DFT results

When the Au(Ni)[0] defect (next to 1 Au, 7 In and 3 Ni) in AuIn2NiPd (P3m1, no. 156) (30-atom simulation cell) is calculated with HSE12, the density of states N(E) averaged over approximately E_F ± 0.4 eV is 0.315 states/eV per atom.
We ran v2-sregTM on the Cd(Tl) defect in F6TcTl2 (P-3m1, no. 164) (substituted fraction x = 1/6) (remark: doubtful: the average over energy may be far from the value at the Fermi level itself, and can even change the other way) and found that its density of states N(E) averaged over approximately E_F ± 0.4 eV is 0.913 states/eV per atom.
When the Ge(Sb) defect (5-fold site) in Ir4Sb3SnSr2 (C222, no. 21) (substituted fraction x = 1/9) is calculated with r2SCAN+D3(BJ), the density of states N(E) averaged over approximately E_F ± 0.4 eV is 0.505 states/eV per atom.
We ran r2SCAN+D3(BJ) on the I(Se) defect (next to 3 Zr) in PtSe2Te2Zr (P3m1, no. 156) (substituted fraction x = 1/8) and found that its density of states N(E) averaged over approximately E_F ± 0.4 eV is 0.270 states/eV per atom.
When VFe2NiPt2 (I4mm) is calculated with DFT-PBEsol, the density of states N(E) averaged over approximately E_F ± 0.4 eV is 0.845 states/eV per atom, the spin polarization near the Fermi level is -14.71 %, the maximum spin magnetic moment on a single atom is 2.702 μB and the mixing enthalpy with respect to P4/mmm VFe2Pt3 and P4/mmm VFe2Ni3 is -5.229 meV/atom.
When the Ta(Hf) defect in Ge2Hf (C2/c, no. 15) (substituted fraction x = 1/10) is calculated with optB86b-vdW, the density of states N(E) averaged over approximately E_F ± 0.4 eV is 0.337 states/eV per atom.
We ran DFT-HSE06 on the N(C) defect (site 3 of 5) in C5Si2TiW2 (R3m, no. 160) (substituted fraction x = 1/20) and found that its density of states N(E) averaged over approximately E_F ± 0.4 eV is 0.307 states/eV per atom.
We ran rev-vdW-DF2 on the Sb(Se) defect (next to 3 Nb) in MoNbS2Se2 (P3m1, no. 156) (substituted fraction x = 1/8) and found that its density of states N(E) averaged over approximately E_F ± 0.4 eV is 0.348 states/eV per atom.